Calculated properties

BP:Sn (F-43m, N_Sn = 6.7×10²⁰ cm⁻³, 1.56% of B sites) (periodic dopants in the neutral charge state, lattice vectors of the r2SCAN-relaxed undoped host, spin-orbit effects omitted) was studied in LAK on r²SCAN geometries (remark: not checked against measurements), where its E$_{F}$ − E$_{C}$ equals 0.165 eV.
wurtzite CdSe (P6₃mc) containing 1.1×10²¹ cm⁻³ of Ga on the Cd site (6.25% substitution) (neutral dopant repeated periodically, cell clamped at the dopant-free r2SCAN+rVV10 lattice, SO coupling ignored) was studied in HSE06 on r²SCAN geometries (remark: not checked against measurements), where its Fermi energy referenced to the CBM (RBA, dopant-free host, same electron density) equals 1.535 eV and its Fermi-level density of states N(E$_{F}$) for the same number of electrons in rigid host bands equals 2e+21 per eV per cm³.
Within LAK on r²SCAN geometries, the P-4m2 phase of GaAlAs$_{2}$ with silicon substituted for 3.12% of its gallium atoms (3.4×10²⁰ dopants per cm³) (ordered alloy, neutral dopants in a periodic supercell, undoped r2SCAN lattice parameters, without SOC) (remark: not checked against measurements; the band is ill-defined at some k-points; the sampled k-points may miss some valleys) is found to have an E$_{F}$ − E$_{C}$ of 0.297 eV.
wurtzite CdSe (P63mc) with Al on 1.39% of the Cd sites (2.4×10²⁰ cm⁻³) (periodic array of neutral dopants, at the undoped r2SCAN+rVV10 lattice, no spin-orbit coupling) was studied in TASK on r²SCAN geometries (remark: not checked against measurements), where its Fermi energy referenced to the CBM (RBA, dopant-free host, same electron density) equals 0.683 eV and its Fermi-level density of states N(E$_{F}$) for the same number of electrons in rigid host bands equals 7.1e+20 per eV per cm³.
Within HSE06 on r²SCAN geometries, AlP (F-43m) with Si on 6.25% of the Al sites (1.5×10²¹ cm⁻³) (periodic array of neutral dopants, at the undoped r2SCAN lattice, no spin-orbit coupling) (remark: not checked against measurements) is found to have an E$_{F}$ − E$_{C}$ of 0.497 eV.
Si-doped γ-InSe (space group R3m), 3.12% Si on the In sublattice, 5.3×10²⁰ cm⁻³ (bulk layered, fixed cell of the undoped crystal (r2SCAN+rVV10), periodic neutral dopants, upper-half site (along z) with 3 Se and 1 In nearest neighbors, 3m site, SOC excluded) was studied in HSE06 on r²SCAN+rVV10 geometries (remark: not checked against measurements; another form is close in energy, and other methods may prefer it), where its Fermi energy referenced to the CBM (RBA, dopant-free host, same electron density) equals 0.804 eV and its Fermi-level density of states N(E$_{F}$) for the same number of electrons in rigid host bands equals 4.6e+21 per eV per cm³.
substitutionally Al-doped w-CdSe (P6₃mc), Al_Cd at 2.78% site fraction of the Cd sublattice, 4.9×10²⁰ cm⁻³ (neutral dopant repeated periodically, cell clamped at the dopant-free r2SCAN+rVV10 lattice, SO coupling ignored) was studied in HSE06 on r²SCAN geometries (remark: not checked against measurements), where its Fermi energy referenced to the CBM (RBA, dopant-free host, same electron density) equals 1.107 eV and its Fermi-level density of states N(E$_{F}$) for the same number of electrons in rigid host bands equals 1e+21 per eV per cm³.
Ga_Zn-doped MgZnO$_{2}$ (Pmc2_1, 3.12% of Zn sites, 6.6×10^20 cm^-3) (ordered alloy, neutral dopants in a periodic supercell, undoped r2SCAN lattice parameters, without SOC) was studied in TASK on r²SCAN geometries (remark: not checked against measurements), where its E$_{F}$ − E$_{CBM}$ of the pure host at equal electron concentration with a homogeneous compensating background charge equals 0.691 eV.
Within LAK on r²SCAN geometries, Sb_Ti-doped cubic SrTiO$_{3}$ (Pm-3m) at 3.7% Ti-site occupancy (6.2×10^20 cm^-3) (periodic dopants in the neutral charge state, lattice vectors of the r2SCAN-relaxed undoped host, spin-orbit effects omitted) (remark: not checked against measurements; forms that distort the whole host were lower) is found to have an E$_{F}$ − E$_{CBM}$ of the pure host at equal electron concentration with a homogeneous compensating background charge of 0.109 eV.
InGaZnO$_{4}$ (R3m) doped with hafnium to 4.9×10²⁰ atoms/cm³ (4% of the zinc sites) (gallium and zinc occupying different crystal layers, neutral dopant superlattice, r2SCAN cell parameters of the undoped host, SOC excluded) was studied in LAK on r²SCAN geometries (remark: not checked against measurements), where its E$_{F}$ − E$_{C}$ equals 1.091 eV.
InSb:Se (F-43m, N_Se = 4.5×10²⁰ cm⁻³, 3.12% of Sb sites) (neutral dopant repeated periodically, cell clamped at the dopant-free r2SCAN+rVV10 lattice, SO coupling ignored) was studied in TASK on r²SCAN geometries (remark: not checked against measurements), where its Fermi energy referenced to the CBM (RBA, dopant-free host, same electron density) equals 0.994 eV and its Fermi-level density of states N(E$_{F}$) for the same number of electrons in rigid host bands equals 2.8e+21 per eV per cm³.
Within TASK on r²SCAN geometries, BAs (F-43m) with a substitutional germanium concentration of 1.1×10²¹ cm⁻³ (3.12% of the boron sublattice) (periodic dopants in the neutral charge state, lattice vectors of the r2SCAN-relaxed undoped host, spin-orbit effects omitted) (remark: not checked against measurements) is found to have an E$_{F}$ − E$_{C}$ of 0.282 eV.
Within HSE06 on r²SCAN geometries, ZnO (space group P63mc) with 2.08% Ge occupancy of the Zn sites (8.8×10²⁰ Ge atoms per cm³) (periodic dopant array, charge state q = 0, cell fixed to the undoped r2SCAN lattice, local symmetry 3m, no SOC) (remark: not checked against measurements) is found to have a Fermi energy referenced to the CBM (RBA, dopant-free host, same electron density) of 1.443 eV and a Fermi-level density of states N(E$_{F}$) for the same number of electrons in rigid host bands of 2.5e+21 per eV per cm³.
Within LAK on r²SCAN geometries, cubic SrTiO$_{3}$ (Pm-3m) containing 2.1×10²¹ cm⁻³ substitutional Cl on O sites (4.17% site fraction) (periodic dopants in the neutral charge state, lattice vectors of the r2SCAN-relaxed undoped host, spin-orbit effects omitted) (remark: not checked against measurements; forms that distort the whole host were lower; the Fermi level is uncertain) is found to have an E$_{F}$ − E$_{C}$ of 0.191 eV.